DFT results

LiTiIrSn (space group F4̄3m), with the lattice vectors of LiHfIrSn by DFT-r2SCAN => lowest zone-center optical phonon frequency (negative if imaginary) 141.2 cm⁻¹, orientationally averaged electronic relative permittivity εr,∞ 18.69, orientationally averaged refractive index in the long-wavelength limit 4.323, birefringence (ne − no) 0.000
bismuth selenochloride (BiSeCl) (space group P3m1) by r²SCAN+D3(BJ) => lowest zone-center optical phonon frequency (negative if imaginary) 93.46 cm⁻¹
ordered Sc₂In₀.₅Al₀.₅ (space group P6̄m2), +4.5% shear deformation between [0001] and [11̄00] by DFT-HSE06 => lowest zone-center optical phonon frequency (negative if imaginary) 81.93 cm⁻¹
Sr₂Cr₃As₂O₂ (space group I4̄m2) by DFT-r2SCAN => lowest zone-center optical phonon frequency (negative if imaginary) 72.00 cm⁻¹
CsTlSe (space group C2/m) by DFT-PBEsol => lowest zone-center optical phonon frequency (negative if imaginary) 27.79 cm⁻¹, orientationally averaged electronic relative permittivity εr,∞ 5.799, orientationally averaged refractive index in the long-wavelength limit 2.408
ZnIn₃PTe₄ (space group P1) by DFT-PBEsol => lowest zone-center optical phonon frequency (negative if imaginary) 54.76 cm⁻¹
GaAlNP (space group P-4m2) by DFT-PBEsol => lowest zone-center optical phonon frequency (negative if imaginary) 93.32 cm⁻¹
alpha-magnesium sesquicarbide, +4.5% shear deformation between [001] and [010] by DFT-r2SCAN => lowest zone-center optical phonon frequency (negative if imaginary) 111.2 cm⁻¹, orientationally averaged electronic relative permittivity εr,∞ 5.165, orientationally averaged refractive index in the long-wavelength limit 2.273
Nb₃W₅ (space group Im3̄m) by DFT-r2SCAN => lowest zone-center optical phonon frequency (negative if imaginary) 143.1 cm⁻¹
ordered Nb₂.₅Ta₀.₅Ir (space group P4̄m2) by SevenNet-l3i5 (machine-learned potential) => lowest zone-center optical phonon frequency (negative if imaginary) 45.64 cm⁻¹
WPt₂Ni₂ (space group C2/m) by DFT-HSE06 => lowest zone-center optical phonon frequency (negative if imaginary) 123.9 cm⁻¹
Ra₂LaMoO₆ (space group Fm3̄m) by DFT-PBEsol => lowest zone-center optical phonon frequency (negative if imaginary) -41.20 cm⁻¹
In5GaP4Sb2 (space group C222), +1% uniaxial strain along [010] by DFT-PBEsol => lowest zone-center optical phonon frequency (negative if imaginary) 42.66 cm⁻¹
NaBaAgSnSe₄ (space group I4̄) by SevenNet-0 (machine-learned potential) => lowest zone-center optical phonon frequency (negative if imaginary) 27.33 cm⁻¹
Cs₄IrO₄ (space group C2/m) by MACE-MPA-0 (machine-learned potential) => lowest zone-center optical phonon frequency (negative if imaginary) 49.83 cm⁻¹
ordered Cs₀.₂K₀.₄Rb₀.₄F (space group C2/m), uniaxial strain ∥ [001]: -3%, transverse dimensions constant by DFT-PBEsol => lowest zone-center optical phonon frequency (negative if imaginary) 50.75 cm⁻¹, orientationally averaged electronic relative permittivity εr,∞ 2.204, orientationally averaged refractive index in the long-wavelength limit 1.485
rubidium hexachlorozirconate (Rb₂ZrCl₆) (space group R3̄) by vdW-DF-cx => lowest zone-center optical phonon frequency (negative if imaginary) 39.23 cm⁻¹
LiAcPb₂Se₄ (space group I4/mmm) by DFT-r2SCAN => lowest zone-center optical phonon frequency (negative if imaginary) -73.14 cm⁻¹
BiSb₃S₆ (space group Cm), at p = 1.5 GPa by PET-OMAD-S+D3(BJ) (machine-learned potential) => lowest zone-center optical phonon frequency (negative if imaginary) 52.16 cm⁻¹
digallium pentatelluride (Ga₂Te₅) (space group I4/m) by DFT-PBEsol => lowest zone-center optical phonon frequency (negative if imaginary) 59.85 cm⁻¹
CoPdNi₂ (space group R3m) by PET-OMat-S (machine-learned potential) => lowest zone-center optical phonon frequency (negative if imaginary) 77.40 cm⁻¹
BaMg₂As₂O₈ (space group R3̄), at p = 3 GPa by r²SCAN+D4 => lowest zone-center optical phonon frequency (negative if imaginary) 100.8 cm⁻¹, orientationally averaged electronic relative permittivity εr,∞ 3.080, orientationally averaged refractive index in the long-wavelength limit 1.755, birefringence (ne − no) -0.019
ordered Sr₀.₅Ca₀.₅F₂ (space group Cmmm) by DFT-r2SCAN => lowest zone-center optical phonon frequency (negative if imaginary) 29.86 cm⁻¹, orientationally averaged electronic relative permittivity εr,∞ 2.002, orientationally averaged refractive index in the long-wavelength limit 1.415
IrGe (space group P2₁3) by DFT-r2SCAN => lowest zone-center optical phonon frequency (negative if imaginary) 89.02 cm⁻¹